Simulation summary

We ran r2SCAN+rVV10 on initially clean Ge(100)-p(2×2) with buckled dimers after adsorption of 4.7 Cl atoms per nm² (surface area of 1.28 nm² per cell) (remark: from a provisional projection) and found that its initial-state average ICOHP of the back bonds to Ge left unbroken, for surface Ge that gains 1 added Cl neighbors is -4.86 eV and its ICOHP_avg,after of retained Ge–Ge back bonds for surface Ge coordinated by 1 added Cl is -4.96 eV.